Calculated properties

- Au2GaSb (R3m): HISS+SOC mean density of states in a window of roughly ±0.2 eV centred on EF 0.290 states/eV per atom, ⟨vF⟩ 11.99 10⁵ m/s